When CdGeO5Si (space group No. 15) is calculated with HSE06, the magnetization M is 0.0 μ_B/atom.
When AsPdTe (space group No. 198) is calculated with r2SCAN, the magnetization M is 0.0 μ_B/atom.
We ran r2SCAN on hexagonal molybdenum(IV) telluride and found that its magnetization M is 0.0 μ_B/atom.
We ran r²SCAN+rVV10 on CsCl-type RuV and found that its magnetization M is 0.4 μ_B/atom.